compound & space group & case & method & workfunction [eV] & measured \\
\hline
SrNi$_{2}$Ge(0001) surface & P6$_{3}$/mmc & nonmagnetic calculation & r²SCAN & 2.38 & - \\
HgSn$_{3}$SbAs(001) surface & P2$_{1}$/m & - & r2SCAN+rVV10 & 4.22 & - \\
TiV2C2 & Immm & (001) surface & r²SCAN & 2.64 & - \\
Zr$_{2}$CuSi$_{2}$(20$\bar{1}$) surface & C2/m & - & r²SCAN & 3.23 & - \\
YAl$_{2}$Ge$_{2}$(10$\bar{1}$1) surface & P$\bar{3}$m1 & - & r²SCAN & 3.46 & - \\
KEr4Ge4 & Pnma & (001) surface & r²SCAN & 2.39 & - \\
trimanganese silicide(211) surface & Pm$\bar{3}$n & - & r²SCAN & 4.04 & - \\
β-wolfram(321) surface & - & - & r²SCAN & 4.36 & W (phase not stated): work function 4.5 eV ((321) face, 78 K, field emission) \\
ScPdSi & Pnma & (101) surface & r²SCAN & 3.45 & - \\
Ni$_{3}$CuBe$_{2}$(102) surface & P4/mmm & nonmagnetic calculation & r2SCAN+rVV10 & 4.85 & - \\
NbNi$_{5}$Cu$_{2}$(114) surface & I4/mmm & nonmagnetic calculation & r²SCAN & 4.91 & - \\
Ba$_{5}$Te$_{3}$I$_{3}$(010) surface & C2/m & - & r²SCAN & 2.05 & - \\